Simulation summary

Compound	System	Theory	Remark	Result
ferroelectric LiNbO3	substitutional copper impurity at the lithium site	r²SCAN with HSE06 band edges	less sure for a partly filled d or f shell; the host's gap is unsure; this method missed its lab check	transition level above valence band (+2/+1) 2.04 eV; transition level below conduction band (+2/+1) 2.99 eV; transition level above valence band (+1/0) 3.01 eV; transition level below conduction band (+1/0) 2.02 eV
cubic O3Y2	complex formed by interstitial hydrogen and a substitutional fluorine impurity at the oxygen site, lowest-energy configuration for each charge state	hybrid DFT (HSE06)	not checked against measurements	transition level above valence band (0/-1) 5.37 eV; pressure coefficient of the transition level's height above the valence band (0/-1) 14 meV/GPa; pressure coefficient of the transition level's depth below the conduction band (0/-1) 15 meV/GPa